DFT results

mBEEF predicts that a (100)-oriented film of Co2CaP2 (about 8 Å thick, orientation given in the ordered crystal's axes, with barium in place of the outermost calcium) has a work function of 3.0 eV.

optPBE-vdW predicts that the (110) surface of CaLaNiCu (space group Amm2) (5.7 Å film) has a work function of 2.7 eV.

PBEsol predicts that the (100) surface of FeMn3 (space group I4/mmm, no. 139) (film thickness 3.5 Å) (remark: doubtful: the cells may differ in a second way, such as a distortion that only some of them made, so their differences needn't come from the stated change) has a work function of 3.9 eV.

HSE06 predicts that the (101) surface of Zn5Pd4Hf (space group P4/mmm, no. 123) (film thickness 6.0 Å) has a work function of 4.2 eV.

HSE06 gives the (10-10) surface of delafossite AlAgO2 (space group R-3m, no. 166) (film thickness 6.7 Å) a work function of 5.8 eV.

PBEsol predicts that the (001) surface of Ni2Co5 (space group C2/m, no. 12) (film thickness 16.2 Å) has a work function of 4.4 eV.

PBEsol gives the (101) surface of InAu2Hf2 (space group P42/mnm, no. 136) (film thickness 10.2 Å) a work function of 4.0 eV.

HSE06 predicts that the (001) surface of Ba8CuGa2 (space group C2/m) (15.0 Å film) has a work function of 2.2 eV.

BEEF-vdW predicts that the (10-10) surface of Sn3PtRu2Mg3 (space group P-62m, no. 189) (film thickness 19.4 Å) has a work function of 4.3 eV.

HSE06 predicts that the (11-20) surface of GaTi4C2Se (space group P-6m2, no. 187) (film thickness 4.7 Å) has a work function of 3.8 eV.

PBEsol gives the (101) surface of TiNb4Mo5 (space group P4/mmm) (12.5 Å film) a work function of 3.9 eV.

optB88-vdW predicts that the (110) surface of Mg3Rh2Cu (space group P4/mmm) (8.9 Å film) has a work function of 4.0 eV.